DFT results

Task: estimate the r²SCAN result for the silicon dioxide(110) surface [I-4] (12.5 Å slab).
Answer: electron affinity 4.16 eV
Experiment gives SiO2 (amorphous) an electron affinity of 0.9 eV (298 K).